We ran r2SCAN meta-GGA on CoSCl8 [No. 1] and found that its net magnetization is 0.00 Bohr magnetons per atom.
We ran r2SCAN meta-GGA on MgCdO2 [Pna21] and found that its net magnetization is 0.00 Bohr magnetons per atom.
When KSbS2 [C2/c] is calculated with HSE06 hybrid DFT, the net magnetization is 0.00 Bohr magnetons per atom.
When ZrRb2As2 [No. 72] is calculated with r2SCAN+rVV10, the net magnetization is 0.00 Bohr magnetons per atom.
When ThSeS [P21/m] is calculated with r2SCAN meta-GGA, the net magnetization is 0.00 Bohr magnetons per atom.
When KC4N3 [No. 2] is calculated with r2SCAN meta-GGA, the net magnetization is 0.00 Bohr magnetons per atom.
When RhCeGeN [No. 129] is calculated with r2SCAN meta-GGA, the net magnetization is 0.00 Bohr magnetons per atom.
When MgMnO3 [R-3] is calculated with r2SCAN+U, the net magnetization is 0.60 Bohr magnetons per atom.